Simulation summary

According to DFT (PBE), LaCoNi8In2 in P4/mbm has a lattice constant a of 8.324 Å and a lattice constant c of 4.863 Å.
At the r2SCAN meta-GGA level, TiTaMo2 in P4/mmm (remark: doubtful: it includes the strain energy of another functional's geometry) shows a formation energy of -0.09 eV per atom.
According to GFN1-xTB (tight binding), monoclinic In5PAs3Sb in No. 8 has a volume of 28.9 Å³ per atom.
According to r2SCAN meta-GGA, beta-quartz GeO2 has a density of 3.527 g/cm³, a mean distance to the nearest neighbour of 1.731 Å, a lattice constant a of 5.373 Å, a lattice constant c of 5.910 Å and a mean distance from the Ge site to its 4 nearest neighbours of 1.731 Å. When GeO2 (phase not stated) is measured, the density is 4.228 g/cm³ (given as specific gravity).
According to DFT (PBE), rhombohedral PdZnPb2O6 in No. 146 has a formation energy of -0.85 eV per atom.
At the HSE06 hybrid DFT level, hexagonal K2Zn3N2Te in No. 191 (under 1.5 GPa) shows a calculated band gap of 1.90 eV.
At the PBE+D3 level, beta-Si3N4 (starting from the P63 structure) (remark: doubtful: it includes the strain energy of another functional's geometry) shows an energy relative to the P63/m structure of 0.01 meV/atom.
At the PBE+D3(BJ) level, rhombohedral TiSSe in No. 160 shows a volume of 19.5 Å³ per atom.
According to MACE-MPA-0 (machine-learned potential), rhombohedral B2NP in No. 160 has a lowest optical phonon at the zone centre (negative if imaginary) of 285.7 cm⁻¹.
According to DFT (PBE), rhombohedral SnZnTeSe in No. 160 has a calculated smallest direct gap of 0.258 eV.
According to DFT (PBEsol), orthorhombic BaSrZr2O6 in No. 38 (+1.5% equibiaxial strain in (100)) has a mean electron effective mass of 0.62 electron masses.
At the DFT (PBEsol) level, cubic MnFe3 in No. 221 (remark: doubtful) shows a bulk modulus of 318 GPa.